Simulation summary

formula & symmetry & case & functional & calculated bandgap [eV] & experiment \\
\hline
Bi12GeO20 & I23 & geometry: r2SCAN & PBEsol-1/2 & 4.21 & optical gap 3.0 eV (approximate absorption edge) \\